DFT results

* SnGeSe2 [Pmc21]: r2SCAN+rVV10 lattice thermal conductivity along the most conductive direction at 300 K (BTE, r2SCAN) 3.40 W/m-K
* AlMg₂AgSe₄ [I4̄2m]: r2SCAN+rVV10 lattice thermal conductivity along the most conductive direction at 300 K (BTE, r2SCAN) 2.59 W/m-K
* CdO [P63/mmc]: r²SCAN lattice thermal conductivity along the most conductive direction at 300 K (BTE, r2SCAN) 21.07 W/m-K
* Rb4HfO4 [P21/c]: r²SCAN lattice thermal conductivity along the most conductive direction at 300 K (BTE, r2SCAN) 0.84 W/m-K
* barium metatantalate [P3̄1m]: r²SCAN lattice thermal conductivity along the most conductive direction at 300 K (BTE, r2SCAN) 3.78 W/m-K
* BiGaS3 [P21/m]: r2SCAN+rVV10 lattice thermal conductivity along the most conductive direction at 300 K (BTE, r2SCAN) 6.49 W/m-K
* In₅CuS₈ [C2], temperature: 300: r2SCAN+rVV10 lattice thermal conductivity along the most conductive direction at 300 K (BTE, r2SCAN) 4.90 W/m-K, direction-averaged phonon thermal conductivity of the isotopically pure crystal at 300 K from the Boltzmann transport equation with r2SCAN 4.37 W/m-K, 4-phonon to total scattering rate ratio for heat-carrying modes (phonon BTE, r2SCAN, 300 K) 14.9 %, MFP below which phonons contribute 50% of κ_lat at 300 K (r²SCAN, BTE) 80.8 nm, BTE-calculated LTC along the a axis at 300 K using r2SCAN 4.18 W/m-K, phonon thermal conductivity along b at 300 K from r²SCAN Boltzmann transport calculations 4.90 W/m-K
* Ca₄K₂Si₈O₂₁ [P1̄]: r²SCAN lattice thermal conductivity along the most conductive direction at 300 K (BTE, r2SCAN) 1.93 W/m-K
* CdMgO₂ [R3̄m]: r²SCAN lattice thermal conductivity along the most conductive direction at 300 K (BTE, r2SCAN) 9.05 W/m-K
* B-type dysprosia: r²SCAN lattice thermal conductivity along the most conductive direction at 300 K (BTE, r2SCAN) 4.57 W/m-K
* InScO₃ [P6₃cm]: r²SCAN lattice thermal conductivity along the most conductive direction at 300 K (BTE, r2SCAN) 3.61 W/m-K, r2SCAN isotope effect P = (κ_pure − κ_nat)/κ_nat on the lattice thermal conductivity at 300 K 0.02 %
* Zn₂SiTe₄ [I4̄], temperature: 300: r²SCAN lattice thermal conductivity along the most conductive direction at 300 K (BTE, r2SCAN) 5.90 W/m-K, direction-averaged phonon thermal conductivity of the isotopically pure crystal at 300 K from the Boltzmann transport equation with r2SCAN 5.51 W/m-K, 4-phonon to total scattering rate ratio for heat-carrying modes (phonon BTE, r2SCAN, 300 K) 8.3 %, MFP below which phonons contribute 50% of κ_lat at 300 K (r²SCAN, BTE) 78.8 nm, BTE-calculated LTC along the a axis at 300 K using r2SCAN 5.90 W/m-K, phonon thermal conductivity along b at 300 K from r²SCAN Boltzmann transport calculations 5.90 W/m-K
* Ta₄InBi₃O₁₆ [P1]: r²SCAN lattice thermal conductivity along the most conductive direction at 300 K (BTE, r2SCAN) 1.87 W/m-K
* CaZnO2 [R-3m]: r²SCAN lattice thermal conductivity along the most conductive direction at 300 K (BTE, r2SCAN) 4.45 W/m-K, r2SCAN isotope effect P = (κ_pure − κ_nat)/κ_nat on the lattice thermal conductivity at 300 K 0.71 %
* AlHg₂CuS₄ [I4̄]: r²SCAN lattice thermal conductivity along the most conductive direction at 300 K (BTE, r2SCAN) 0.90 W/m-K
* PtPb₂O₄ [P4₂/mbc]: r²SCAN lattice thermal conductivity along the most conductive direction at 300 K (BTE, r2SCAN) 3.83 W/m-K
* GaInCuAgTe₄ [I4̄]: r²SCAN lattice thermal conductivity along the most conductive direction at 300 K (BTE, r2SCAN) 3.73 W/m-K
* CaAs₂O₆ [P3̄1m]: r2SCAN+rVV10 lattice thermal conductivity along the most conductive direction at 300 K (BTE, r2SCAN) 23.15 W/m-K
* Ca₂Ba₃Si₂N₆ [C2/c]: r²SCAN lattice thermal conductivity along the most conductive direction at 300 K (BTE, r2SCAN) 2.91 W/m-K
* GaNdTe₂ [P2₁/m]: r2SCAN+rVV10 lattice thermal conductivity along the most conductive direction at 300 K (BTE, r2SCAN) 1.31 W/m-K
* alpha-AlCaBaF₇: r²SCAN lattice thermal conductivity along the most conductive direction at 300 K (BTE, r2SCAN) 1.63 W/m-K
* chalcopyrite CuBSe₂: r²SCAN lattice thermal conductivity along the most conductive direction at 300 K (BTE, r2SCAN) 7.97 W/m-K
* Fe₃Se₄S₂ [Pm]: r²SCAN lattice thermal conductivity along the most conductive direction at 300 K (BTE, r2SCAN) 24.70 W/m-K
* ZnCa₂N₂ [I4/mmm]: r²SCAN lattice thermal conductivity along the most conductive direction at 300 K (BTE, r2SCAN) 14.93 W/m-K